First-principles data

HSE06 gives the Ba$_{8}$Mg (101) surface (I4/mmm) (thickness t = 9.0 Å) a DOS near E$_{F}$ (about ±0.2 eV) of 1.228 states/eV per atom.
vdW-DF predicts that Al$_\text{C}$ (site 1 of 2) in SrZnC$_{2}$N$_{4}$ (P2$_{1}$/m) (1 in every 8 substituted) (remark: doubtful: it includes the strain energy of another functional's geometry) has a substitutional energy of 2.4 eV.
HSE06 predicts that Ca3Pt7Zn2 (C2/m) has a DOS near E$_{F}$ (about ±0.4 eV) of 0.383 states/eV per atom.
PBEsol gives Na$_\text{Fe}$ (next to 4 Fe and 4 Si) in Fe$_{3}$Si (Fm-3m) (1 in every 24 substituted) a DOS near E$_{F}$ (about ±0.4 eV) of 0.924 states/eV per atom, a spin polarisation near the Fermi level of 17.49 %, a total magnetization of the cell of 34.67 μB and a largest on-site spin moment of 2.481 μB.